First-principles data

Calculations on the (11-20) surface of HgAs2 (P-3m1) (9.2 Å film) with vdW-DF3-opt2 (remark: doubtful: it includes the strain energy of another functional's geometry) yield a surface energy per unit area of 0.38 J/m2.
Calculations on the (110) surface of Rh-Pt compound Rh$_2$Pt$_3$ (I4/mmm) (7.7 Å thick layer) with BEEF-vdW (remark: doubtful: it includes the strain energy of another functional's geometry) yield a surface energy per unit area of 1.99 J/m2.
Calculations on the (100) surface of Ga2Al3P5 (C2) (4.3 Å film) with DFT (PBEsol) yield a surface energy per unit area of 1.17 J/m2.
Calculations on a (010)-oriented PdK$_2$F$_3$Br surface (Amm2) (19.8 Å thick layer) with r2SCAN meta-GGA yield a surface energy per unit area of 0.40 J/m2.
With r2SCAN meta-GGA, we obtain for a (100)-oriented BeAg₂SnTe₄ surface (I4̄2m) (9.1 Å thick film) a surface energy per unit area of 0.47 J/m2.
With WC, we obtain for the (100) surface of LaCuAlSi2 (I-4m2) (8.1 Å film) (remark: doubtful: it includes the strain energy of another functional's geometry) a surface energy per unit area of 1.29 J/m2.
Calculations on a (11$\bar{2}$0)-oriented V$_2$CGe surface (R3m) (5.9 Å thick layer) with r2SCAN meta-GGA (remark: doubtful: the cells may be in different spin or electronic states, so their differences needn't come from the stated change) yield a surface energy per unit area of 2.54 J/m2.
With HSE03, we obtain for the (110) surface of Sc2NbZn (P4/mmm) (8.7 Å film) (remark: doubtful: it includes the strain energy of another functional's geometry) a surface energy per unit area of 1.30 J/m2.